Simulation summary

When the (11-20) surface of ZnSiN2 in P3m1 (9.1 Å film) is calculated with PBEsol, the EA is 4.1 eV.

We ran LDA on a sheet of monoclinic BeS2Sn in Cm (4 ML) (remark: doubtful) and found that its ionization energy is 6.2 eV.

We ran SevenNet-0+D3(BJ) (machine-learned potential) on neutral V_Pb (site 1 of 2) in hexagonal PbI2 (lead(II) iodide) in P63mc (36-atom simulation cell, Pb-rich chemical potentials) and found that its E_f is 2.4 eV.

When Sb_Fe in a sheet of FeGa2S4 (iron thiogallate) (substitution level 1/4) is calculated with vdW-DF-cx, the mean density of states in a window of roughly ±0.4 eV centred on E_F is 0.382 states/eV per atom, the spin polarisation of the electronic states near the Fermi level is -68.06 %, the net μ_spin per cell is 10.99 μ_B and the maximum site-projected spin moment is 3.099 μ_B.

When rhombohedral GeSb2Se2Te2 in R3m is calculated with rev-vdW-DF2, the calculated band gap is 0.3 eV.

When Si substituting for P in In2PSb in R3m (14.3% Si) is calculated with PBEsol, the mean density of states in a window of roughly ±0.4 eV centred on E_F is 0.141 states/eV per atom.

We ran r²SCAN+rVV10 on the (010) face of monoclinic ILiOPb in C2/m (10.1 Å thick film) and found that its ionization energy is 6.0 eV.

We ran r²SCAN+rVV10 on a sheet of orthorhombic TiOBr (titanium oxybromide) in Pmmn (1L) and found that its E_vac − E_F is 4.9 eV.

When Li_Ni (9-fold site) in trigonal AlNiY in P31m (substitution level 1/9) is calculated with rSCAN, the mean density of states in a window of roughly ±0.4 eV centred on E_F is 0.699 states/eV per atom.

When the (11-20) face of trigonal CaCd2P2 in P-3m1 (8.5 Å thick film) is calculated with PBE+D3, the EA is 3.3 eV.

When the (110) face of zinc-blende mercuric selenide (19.9 Å thick film) is calculated with r2SCAN (remark: doubtful: it includes the strain energy of another functional's geometry), the surface formation energy is 0.2 J/m².

When the (100) face of tetragonal Cd3STe2 in I-4m2 (4.5 Å thick film) is calculated with HSE06@PBE, the EA is 3.5 eV.

When P_Ge (site 1 of 2) in 4H-germanium (substitution level 1/32) is calculated with PBE (remark: doubtful), the substitutional energy is 0.3 eV.

When PtPdCo2Si4 in Pm is calculated with PBE, the average volume per atom is 13 Å³/atom.

When a (100) film of GeSiW (approx. thickness 8 Å, V instead of the outermost Ge) is calculated with LDA, the E_vac − E_F is 4.7 eV.

We ran rSCAN on monoclinic AlInO3 in Cm and found that its electron effective mass is 0.29 m0.

When a sheet of rhombohedral Sb2S3 (antimony sulfide) in R-3m (1L) is calculated with PBE+D3(BJ), the nearest-neighbor distance averaged over all atoms is 2.705 Å, the thickness d from the bottommost to the topmost atom is 6.507 Å and the cell parameter a is 3.870 Å.

We ran HSE06 on rhombohedral Pb4S4Se3Sn4Te in R3m (remark: doubtful: it includes the strain energy of another functional's geometry) and found that its alloy formation enthalpy from the R3m parent compounds PbSnSSe and PbSnSTe is 4.798 meV atom⁻¹.

When monoclinic AlB3Mg6S12 in Pm is calculated with PET-MAD-S 1.6 (machine-learned potential), the K_0 is 58 GPa.

When the (100) face of orthorhombic CdHgTe2 in Pmn21 (6.9 Å thick film) is calculated with HSEsol, the ionization energy is 5.8 eV.

We ran AM05 on AlB3P4 in P-43m and found that its average volume per atom is 14 Å³/atom.

We ran PBE on Te_S in cubic AuSTa5 in F-43m (substitution level 1/4) and found that its cell parameter a is 12.74 Å, its average nearest-neighbor distance at the 6-coordinate dopant site is 2.705 Å and its change in average atomic volume is 3.154 %.

When trigonal HSi3 in P-3m1 is calculated with PBEsol (remark: doubtful: it includes the strain energy of another functional's geometry), the ΔE_f is 0.0 eV/atom.

We ran PBE+D3(BJ) on As_S in trigonal MoNbSSe3 in P3m1 (substitution level 1/4) and found that its substitutional energy is 2.1 eV.